Computed values

## orthorhombic thallium monoiodide, freestanding sheet, 3L
r²SCAN+rVV10 results
average nearest-neighbour interatomic distance: 3.303 angstrom
vertical distance between the top and bottom atoms: 16.54 angstrom
avg. interlayer spacing: 6.445 angstrom

## WMo in Cmmm, (100) surface, 9.4 Å film
PBEsol results
average nearest-neighbour interatomic distance: 2.640 angstrom
film thickness measured between the outermost atomic centers: 7.564 angstrom
shortest interatomic distance: 2.611 angstrom

## RuAl2 in I4/mmm, (110) surface, 8.8 Å film
PBEsol results
average nearest-neighbour interatomic distance: 2.544 angstrom
film thickness measured between the outermost atomic centers: 6.700 angstrom
shortest interatomic distance: 2.505 angstrom

## HfTiSi4 in P2/c, (001) surface, 4.2 Å film
PBEsol results
average nearest-neighbour interatomic distance: 2.451 angstrom
film thickness measured between the outermost atomic centers: 2.976 angstrom
shortest interatomic distance: 2.388 angstrom

## HfPt3S3Se5 in Pm, #6, freestanding sheet, 2L
r²SCAN+D3(BJ) results
average nearest-neighbour interatomic distance: 2.460 angstrom
vertical distance between the top and bottom atoms: 8.829 angstrom
avg. interlayer spacing: 5.736 angstrom

## WZ gallium monoarsenide (11-20), 12.2 Å thick film
PBE results
average nearest-neighbour interatomic distance: 2.474 angstrom
film thickness measured between the outermost atomic centers: 10.59 angstrom
shortest interatomic distance: 2.445 angstrom

## MgZrRuIn in P4mm, (110) surface, 4.6 Å film
PBEsol results
average nearest-neighbour interatomic distance: 2.677 angstrom
film thickness measured between the outermost atomic centers: 2.555 angstrom
shortest interatomic distance: 2.452 angstrom

## zincblende indium monophosphide (110), 6.3 Å thick film
PBE results
average nearest-neighbour interatomic distance: 2.555 angstrom
film thickness measured between the outermost atomic centers: 4.658 angstrom
shortest interatomic distance: 2.537 angstrom

## C16 Al2Cu (101), 5.7 Å thick film
PBE results
average nearest-neighbour interatomic distance: 2.490 angstrom
film thickness measured between the outermost atomic centers: 4.266 angstrom
shortest interatomic distance: 2.430 angstrom

## moganite (silicon(IV) oxide) in C2/c, #15, (001) surface, 13.7 Å thick film
PBEsol results
average nearest-neighbour interatomic distance: 1.594 angstrom
film thickness measured between the outermost atomic centers: 12.54 angstrom
shortest interatomic distance: 1.538 angstrom

## 4H-CdI2 in P63mc, sheet, 1 layer
r²SCAN+D3(BJ) results
average nearest-neighbour interatomic distance: 3.004 angstrom
vertical distance between the top and bottom atoms: 3.454 angstrom
lattice constant a: 4.258 angstrom

## Ga2Ni3Sb2 (001) in C2/m, #12, 5.1 Å thick film
PBE results
average nearest-neighbour interatomic distance: 2.459 angstrom
film thickness measured between the outermost atomic centers: 3.507 angstrom
shortest interatomic distance: 2.397 angstrom

## NaYF4, (11-20) film, about 8 Å thick ({110} on the underlying cubic axes), with Sb for the outermost Y
LDA results
average nearest-neighbour interatomic distance: 2.138 angstrom
vertical distance between the top and bottom atoms: 5.873 angstrom
substituent–host NN distance in the slab: 2.070 angstrom

## Hg2S5Zn3 (11-20) in R3m, #160, 3.9 Å thick film
PBEsol results
average nearest-neighbour interatomic distance: 2.297 angstrom
film thickness measured between the outermost atomic centers: 2.692 angstrom
shortest interatomic distance: 2.234 angstrom

## Cr7W6 (10-11) in R-3m, #166, 8.2 Å thick film
PBE results
remark: doubtful
average nearest-neighbour interatomic distance: 2.440 angstrom
film thickness measured between the outermost atomic centers: 7.224 angstrom
shortest interatomic distance: 2.220 angstrom

## LiLaSb2 in P4/nmm, (100) surface, 4.3 Å film
PBEsol results
average nearest-neighbour interatomic distance: 2.799 angstrom
film thickness measured between the outermost atomic centers: 3.049 angstrom
shortest interatomic distance: 2.615 angstrom

## CN2Ta3 (010) in Amm2, #38, 13.8 Å thick film
PBE results
average nearest-neighbour interatomic distance: 2.071 angstrom
film thickness measured between the outermost atomic centers: 12.89 angstrom
shortest interatomic distance: 1.982 angstrom

## 2H-TaS2 in P63/mmc, sheet, 2 layers
PBE+D3(BJ) results
average nearest-neighbour interatomic distance: 2.469 angstrom
vertical distance between the top and bottom atoms: 9.029 angstrom
avg. interlayer spacing: 5.884 angstrom

## ferroelectric lithium metaniobate (11-20) in R3c, #161, 7.8 Å thick film
PBE results
average nearest-neighbour interatomic distance: 1.877 angstrom
film thickness measured between the outermost atomic centers: 8.144 angstrom
shortest interatomic distance: 1.765 angstrom

## AlSc3, (111)-oriented film, thickness ~10 Å, Zr replacing the outermost Sc atoms
PBEsol results
average nearest-neighbour interatomic distance: 2.965 angstrom
vertical distance between the top and bottom atoms: 7.464 angstrom
substituent–host NN distance in the slab: 2.946 angstrom

## C2HfTa (11-20) in R-3m, #166, 9.7 Å thick film
PBE results
average nearest-neighbour interatomic distance: 2.177 angstrom
film thickness measured between the outermost atomic centers: 7.973 angstrom
shortest interatomic distance: 2.085 angstrom

## HgSnTi2, (110)-oriented film, film thickness ca. 7 Å, Miller indices {101} in the underlying tetragonal lattice, Pb substitution at the outermost Hg positions
PBEsol results
average nearest-neighbour interatomic distance: 2.844 angstrom
vertical distance between the top and bottom atoms: 5.550 angstrom
substituent–host NN distance in the slab: 2.947 angstrom

## vanadium(IV) oxide (VO2), (100)-oriented film, thickness ~11 Å, Se replacing the outermost O atoms
PBEsol results
average nearest-neighbour interatomic distance: 1.918 angstrom
vertical distance between the top and bottom atoms: 12.57 angstrom
substituent–host NN distance in the slab: 2.424 angstrom

## Al5Ni2 (110) in C2/m, #12, 10.6 Å thick film
PBEsol results
average nearest-neighbour interatomic distance: 2.430 angstrom
film thickness measured between the outermost atomic centers: 9.490 angstrom
shortest interatomic distance: 2.375 angstrom